Simulation summary

r²SCAN+rVV10 run on Bi7Ni2I4 (C2/m) finished: formation energy = -0.19 eV per atom
r²SCAN+rVV10 run on Fe₃Rh₂Sn (P3̄m1) finished: formation energy = -0.21 eV per atom
r²SCAN run on Lu3Al2F15 (P-1) finished: formation energy = -4.13 eV per atom
r²SCAN+rVV10 run on TlSrPS₄ (Pnma) finished: formation energy = -1.09 eV per atom
r²SCAN run on Zr3Ir2PtGa3 (P-62m) finished: formation energy = -0.99 eV per atom
rev-vdW-DF2 run on NaH₂Se(SeH) (Cc) finished: formation energy = -0.24 eV per atom
r²SCAN run on V3PN (Cmcm) finished: formation energy = -1.05 eV per atom
r²SCAN run on titanium oxyfluoride (Pm) finished: formation energy = -3.53 eV per atom
vdW-DF-cx run on BaPb₂Cl₆ (P31m) finished: formation energy = -1.79 eV per atom
r²SCAN run on Ga₃Si₅P₂ (R3m) finished: formation energy = -0.15 eV per atom
HSE06 run on Ca2ScSbO6 (R3) finished: formation energy = -2.77 eV per atom
HSE06+D3 run on TlSbI₄ (P2₁) finished: formation energy = -0.38 eV per atom
r²SCAN+rVV10 run on BaAgTeF (P4/nmm) finished: formation energy = -2.21 eV per atom
vdW-DF3-opt2 run on Hg3AsS4Cl (P63mc) finished: formation energy = -0.28 eV per atom
r²SCAN run on Na₂Sr₂PbO₅ (P1̄) finished: formation energy = -2.05 eV per atom
HSE06 run on WMoTe4 (Pm), no spin finished: formation energy = -0.23 eV per atom
r²SCAN+rVV10 run on Ba₃PbSe₄ (Pm3̄m) finished: formation energy = -1.94 eV per atom
r²SCAN+rVV10 run on cubic Mg₃AsBr₃ finished: formation energy = -1.30 eV per atom
r²SCAN run on BaCeAl₂O₆ (P4/mmm) finished: formation energy = -3.33 eV per atom
PBEsol run on KCo₂As₂ (I4/mmm) finished: formation energy = -0.41 eV per atom
r²SCAN+U run on Rh₂MoO₆ (P4₂/mnm), treated as non-magnetic finished: formation energy = -1.41 eV per atom
r²SCAN+rVV10 run on KCoO2 (R-3m) finished: formation energy = -1.48 eV per atom
PBE run on chalcopyrite magnesium germanium arsenide finished: formation energy = -0.27 eV per atom
r²SCAN+rVV10 run on BaMg₂RhH₈ (R3̄m) finished: formation energy = -0.43 eV per atom